cesium sodium aluminum chloride (Cs2NaAlCl6) (Fm-3m)
functional: DFT (PBEsol)
static dielectric constant ε0: 7

lithium tantalum oxide (Li7TaO6) (R3), under uniaxial strain of +1.5% in the [0001] direction
functional: DFT-LDA
mh* (harmonic average over directions): 1.132 m0
E_strain: 0.887 meV per atom
tension-positive uniaxial stress: 2.410 GPa